DFT results

Formula  Case  Method  Remark  ⁶⁷Zn quadrupole coupling constant (C_Q) [MHz]
low-density amorphous InGaZnO4 (4.75 g/cm³)  Zn atom (bonded to 4 O; 2.62 Å from the defect) at an O vacancy (charge 0; the missing O was bonded to 2 Ga and 1 Zn; nearest metals Ga at 2.1 Å, Ga at 2.4 Å, Zn at 2.6 Å, In at 3.6 Å and In at 3.6 Å)  HSE06 on r2SCAN geometries  such values missed their lab check; a learned potential made the glass  36.5